ordered SrTe0.2Se0.8 (I4/m, No. 87) | r²SCAN+rVV10 | dE_g/dP -51.4 meV/GPa | calculated volume deformation potential of the band gap a_V 2.27 eV | calculated change in the smallest direct energy gap per unit volumetric strain 2.11 eV | inverse volume compressibility 44.2 GPa
Ba2Nb2TeO10 (Pbca, No. 61) | r²SCAN | dE_g/dP 27.9 meV/GPa | calculated volume deformation potential of the band gap a_V -2.25 eV | calculated change in the smallest direct energy gap per unit volumetric strain -2.77 eV | inverse volume compressibility 80.8 GPa